Calculations on tetragonal intermetallic ZrGaAl₂ (space group I4/mmm, #139) with r2SCAN (remark: without LO-TO splitting) yield a highest optical phonon frequency at Γ of 305 cm-1.